| formula | symmetry | method | middle plasma frequency divided by the lowest |
|---|---|---|---|
| Ca2KP6Pt4Sr2Zn2 | P-3m1 | r2SCAN | 18.8 |
| S15Tm11 | C2/m | r2SCAN | 8.3 |